compound	case	functional	remark	¹⁷O C_Q [MHz]
non-crystalline InGaZnO₄ formed by cooling at 3 kelvin per picosecond	O atom (bonded to 1 In, 1 Ga and 2 Zn; to 1 In, 1 Ga and 1 Zn without the defect; 3.73 Å from the defect) at an O vacancy holding two H (charge 0; as two H on metals; the missing O was bonded to 2 In, 1 Ga and 1 Zn; nearest metals Ga at 1.7 Å, Zn at 2.0 Å, In at 2.2 Å, In at 2.6 Å and Zn at 3.3 Å)	LAK on r²SCAN geometries	such values missed their lab check; a learned potential made the glass	-2.24